{"formula": "reaction ZrCpCl3* + SiH3* → ZrCpCl2* + SiH3Cl* on Si-terminated ZrSi2(021) (axes c < a < b)", "xc": "optB88-vdW//rev-vdW-DF2", "remark": "the same calculation in rev-vdW-DF2 missed its lab check", "E_act vs. separately adsorbed reactants [eV]": 1.14}
{"formula": "the reaction CHCCCHCHO* + O* → CHCCCHCO* + OH* on Rh(100)", "xc": "r2SCAN+rVV10//rev-vdW-DF2", "remark": "the same calculation in rev-vdW-DF2 missed its lab check", "E_act vs. separately adsorbed reactants [eV]": 1.34}
{"formula": "reaction Ir(EtCp)(cod)* + O* → Ir(cyclo[C(CH2CH2)CHCHCHCH])(cod)* + OH* on Ir(100)", "case": "cod: 1,5-cyclooctadiene", "xc": "RPBE//rev-vdW-DF2", "remark": "a lower path, on which other bonds change too, may exist", "E_act vs. separately adsorbed reactants [eV]": 1.35}
{"formula": "elementary step MoCl4* + SiI3* → MoCl3* + SiClI3* on Si-terminated Mo5Si3(110)", "xc": "RPBE//rev-vdW-DF2", "remark": "a bond is so stretched that an adsorbate may be little more than its pieces; close to its periodic image, so may depend on the cell's size; the barrier may be far too high, as the path may not begin at the reactant's lowest pose; the path may not begin at the reactant's pose; only an estimate, as no saddle converged; further bonds break past the saddle", "E_act vs. separately adsorbed reactants [eV]": 1.78}
{"formula": "reaction SiH4* + Cl* → SiH3* + HCl* on Si-terminated PtSi(011) (axes b < a < c) precovered with 6.3 Cl per nm²", "case": "1.58 nm² cell", "xc": "rev-vdW-DF2", "remark": "this method missed its lab check on clean surfaces' barriers; the layer rearranges into a higher form than its reference, and a lower one may exist; only an estimate, as no saddle converged", "E_act vs. separately adsorbed reactants [eV]": 0.70}
{"formula": "the reaction Hf(N(CH3)2)4(NH2)* + H* → Hf(N(CH3)2)3(NH2)* + HN(CH3)2* on Hf/N-terminated HfN(100)", "xc": "rev-vdW-DF2", "remark": "this method missed its lab check; a much lower path may exist", "E_act vs. separately adsorbed reactants [eV]": 1.95}
{"formula": "WBr5* + Si* → WBr4* + SiBr* on Si-terminated tetragonal WSi2(112) with a Si precoverage of 14.5 per nm²", "case": "1.24 nm² cell", "xc": "RPBE//rev-vdW-DF2", "remark": "it may split as it lands; the surface itself rearranges; the search may have missed a lower arrangement of the layer; only an estimate, as no saddle converged", "E_act vs. separately adsorbed reactants [eV]": 1.38}
{"formula": "reaction MoO2Br2* + SiI3* → MoO2Br* + SiBrI3* on Si-terminated hexagonal MoSi2(10-11)", "xc": "r2SCAN+rVV10//rev-vdW-DF2", "remark": "the same calculation in rev-vdW-DF2 missed its lab check; the surface itself rearranges; an adsorbate has partly split; close to its periodic image, so may depend on the cell's size; further bonds break past the saddle", "E_act vs. separately adsorbed reactants [eV]": 1.41}
{"formula": "reaction Ru(C6H6)(chd)* + O* → Ru(chd)* + cyclo[CH(O)CHCHCHCHCH]* on Ru(10-11)", "case": "chd: 1,3-cyclohexadiene", "xc": "r2SCAN+rVV10//rev-vdW-DF2", "remark": "the same calculation in rev-vdW-DF2 missed its lab check; only an estimate, as no saddle converged", "E_act vs. separately adsorbed reactants [eV]": 1.03}
{"formula": "elementary step Al(CH3CH(CH2)CH3)3* + RuCl2(CO)3* → Al(CH3CH(CH2)CH3)3Cl* + RuCl(CO)3* on RuAl(110) with mixed Al/Ru termination", "xc": "rev-vdW-DF2", "remark": "this method missed its lab check; close to its periodic image, so may depend on the cell's size; a much lower path may exist; only an estimate, as no saddle converged", "E_act vs. separately adsorbed reactants [eV]": 3.36}
{"formula": "reaction Ni(CH2CHCH2)(Cp)* + H* → Ni(Cp)* + CH3CHCH2* on Si-terminated NiSi2(111) precovered with 5.2 H per nm²", "case": "1.15 nm² cell", "xc": "r2SCAN+rVV10//rev-vdW-DF2", "remark": "the same calculation in rev-vdW-DF2 missed its lab check on clean surfaces' barriers; the barrier may be too high, as the path starts above the reactants' lowest state; a lower path, on which other bonds change too, may exist; the path may rise further; only an estimate, as no saddle converged", "E_act vs. separately adsorbed reactants [eV]": 2.03}
{"formula": "the reaction ScBr3* + H* → ScBr2* + HBr* on Sc/Si-terminated ScSi(010) (axes c < a < b)", "xc": "optB88-vdW//rev-vdW-DF2", "remark": "the same calculation in rev-vdW-DF2 missed its lab check; the path's real top is probably higher; probably too high; only an estimate, as no saddle converged; the top lies below the separated reactants or products", "E_act vs. separately adsorbed reactants [eV]": 3.01}
{"formula": "reaction HI* + O* → OH* + I* on Al/Cu-terminated η2-CuAl(001) (axes b < c < a)", "xc": "rev-vdW-DF2", "remark": "this method missed its lab check", "E_act vs. separately adsorbed reactants [eV]": 0.30}
{"formula": "the reaction Si3H8* + Cl* → SiH3SiH2SiH2* + HCl* on Ru/Si-terminated CsCl-type RuSi(110) precovered with 7.2 Cl per nm²", "case": "0.97 nm² cell", "xc": "RPBE//rev-vdW-DF2", "remark": "the surface itself rearranges; the layer rearranges into a higher form than its reference, and a lower one may exist; it may split as it lands; the barrier may be too high, as the path starts above the reactants' lowest state; the barrier may be too low, as DFT didn't follow the whole path", "E_act vs. separately adsorbed reactants [eV]": 2.19}
{"formula": "CH3N(C)CH2C(CH3)O* + O* → CH3N(C)CH2C(CH2)O* + OH* on Ni(111)", "xc": "r2SCAN+rVV10//rev-vdW-DF2", "remark": "the same calculation in rev-vdW-DF2 missed its lab check; the barrier may be too low, as DFT didn't follow the whole path", "E_act vs. separately adsorbed reactants [eV]": 0.64}
{"formula": "TiBr4* + SiCl3* → TiBr3* + SiBrCl3* over Si/Ti-terminated C54 TiSi2(131), with the axes ordered a < b < c", "xc": "RPBE//rev-vdW-DF2", "remark": "further bonds break past the saddle; the top lies below the separated reactants or products", "E_act vs. separately adsorbed reactants [eV]": 0.52}